DFT results

When a single Ni adatom on Pd(100) is calculated with DFT (PBEsol), the shortest adatom–Pd bond length at the global-minimum site is 2.42 Å, the height h at the preferred adsorption site, above the top atom of the clean surface is 1.40 Å, the Bader charge at the lowest-energy site is 0.26 e and the abs(μ_spin) on the adatom (Hirshfeld, lowest site) is 1.07 μB.
We ran harmonic transition-state theory on RPBE//rev-vdW-DF2 on the reaction BH2OC(CH3)(CHC(CH3)(O))* → BHOC(CH3)(CHC(CH3)(O))* + H* on Ir(211) (remark: the path may not begin at the reactant's pose; no saddle, as the path falls straight to the products) and found that its log10(k_rev/s⁻¹) at 300 °C, per site at unit coverages is 5.9 and its log10 of the reactive sticking coefficient at 300 °C is 0.0.
When an O atom (bonded to 1 In, 1 Ga and 2 Zn at 1.82 to 2.24 Å) in amorphous phase of In-Ga-Zn-O with 1:4:1 cation stoichiometry (quenched, defect-free, sample ID 6) is calculated with HSE06 on r2SCAN geometries (remark: such values missed their lab check; a learned potential made the glass), the ¹⁷O QCC (C_Q) is -2.10 MHz.
We ran r2SCAN+rVV10 on the band of the Al-N stretch of NH2 bonded to Al (2 modes per cell) at the reacting site after the step N-H* + Hf(NMe2)4 → N-Hf(NMe2)3* + HNMe2 on AlN(10-10) surface with each top-layer Al capped by one NH₂ and each top-layer N by one H (cell area 0.9 nm²) (remark: noisy force constants; the product may have lower forms) and found that its intensity-weighted band centre (harmonic) is 740 cm^-1 and its harmonic freq. (deuterated, H → D) is 717 cm^-1.
When Zn on W's site in amorphous W64B20N16 (mean over sites) is calculated with RPBE on r2SCAN geometries (remark: not checked against measurements; a learned potential made the glass), the E_f of the substitutional defect relative to bulk Zn and bulk W is 1.02 eV.
When the aqueous cleavage of the Si-C bond of Si(OH)3-CH2SiH3 (a cluster model of SiC or SiCO) by water (6 further explicit waters, in pure water, a second alternative to the lowest path found, direct path with no adduct) is calculated with LC-ωPBE-D3(BJ)/SMD//B3LYP-D4 (remark: this method missed its lab check), the free energy of activation ΔG_act (25 °C, max. rise from reactants or any prior minimum) is 193.0 kJ mol⁻¹.
When (Nd, Al) co-substituted perovskite BaTiO₃ (1 Nd on Ba sites and 1 Al on Ti sites per 8 formula units) (one special quasirandom structure, stress-free, space group R3m) is calculated with DFT (PBEsol) (remark: not checked against measurements), the frequency of the lowest optical mode at Γ in the 40-atom cell without LO-TO splitting is 63 cm^-1 and the frequency of the highest zone-center optical mode (40 atoms per cell, no LO/TO splitting) is 782 cm^-1.
We ran r2SCAN on r2SCAN+rVV10 geometries on a Hf atom (bonded to 4 N, and to O of the surface) of intact adsorbed Hf(NEtMe)4 on non-crystalline Al₂O₃ carrying 7.2 OH per nm² of surface (adsorbed at an areal density of 0.45/nm²) (remark: one small patch, and a learned potential made the glass; the surface is metastable, as it has a lower form; at best metastable, as a reacted form is lower) and found that its net Bader charge of the hafnium atom in the ground state is 2.38 e, its net Bader charge of the core-ionized hafnium atom, core-hole charge included is 2.36 e and its Bader electron gain ΔN of the adsorbate in response to core ionization (overestimates the transferred charge) is 0.12.